Calculated properties

Task: estimate the HSE result for tetragonal CuZnHgBS4 (space group I-4, #82).
Answer: enthalpy of formation -0.5 eV per atom

Q: What does DFT-LDA give for trigonal TaSnS2Se2 (space group P3m1, #156) (remark: doubtful: it includes the strain energy of another functional's geometry)?
A: The enthalpy of formation is -0.5 eV per atom.